Q: What does DFT-r2SCAN give for Pd2Th3Si4 [C2/m]?
A: The cell volume per atom is 21 Å³/atom.

Q: What does DFT-r2SCAN give for Rh2Ni [Immm]?
A: The cell volume per atom is 13 Å³/atom.

Q: What does DFT-r2SCAN give for AlNi8Gd7O16 [P-1]?
A: The cell volume per atom is 15 Å³/atom.

Q: What does DFT-PBEsol give for SrRh3P2 [C2/m]?
A: The cell volume per atom is 16 Å³/atom.